DFT results

HISS run on Ga replacing As near the interface between a HfO2 overlayer and GaAs(110), distance into GaAs from interface 1 of 3.1 Å, interface 1 being the upper (110) face of GaAs against HfO2, neighbours 4 Ga (remark: one site in one model; includes a wider rearrangement of the stack; not converged with the cell's size; the same calculation in HSE06 missed its lab check) finished: +2/0 CTL relative to the GaAs VBM = 0.31 eV